DFT results

crystal  symmetry  system  functional  substitutional energy [eV]
Sn2SiGe3  P3m1  antimony-for-tin substitution (SbSn) (next to 4 Ge), on 1 of 8 sublattice sites  LDA  0.5